Computed values

* α-cristobalite SiO2(101) with 4.9 single silanols per nm², band of the C-H stretch of CH bonded to two C and Ru (5 modes per cell) at the reacting site before the step O-Ru(C5H5)* + HCOOH → O-Ru(O2CH)* + CpH (earlier: RuCp2 binds at O-H and loses Cp as CpH), 1.6 nm² cell: r2SCAN+rVV10 (remark: such values missed their lab check in r2SCAN+rVV10) lowest harmonic frequency in the band 3195 cm⁻¹, harmonic vibrational frequency of the band's highest mode 3223 cm⁻¹